First-principles data

Compound; Symmetry; Functional; Average distance from the Rh site to its 10 nearest neighbors [Å]
RhCu4Al5; C2/m; r2SCAN; 2.560